Simulation summary

crystal; case; functional; remark; ΔE_B(Ga 2p) relative to the perfect crystal [eV]; initial-state contribution to the Ga 2p core-level shift relative to the perfect crystal [eV]; core-hole screening component of the gallium 2p XPS chemical shift vs. the defect-free crystal [eV]
wurtzite GaN; (H_{i}–H_{i}) defect complex, charge 0, atom: Ga with 4 N at 1.93 to 1.99 Å, 1.9 Å from the defect; r2SCAN ΔSCF; such values missed their lab check, which had only other elements; 0.08; 0.09; -0.01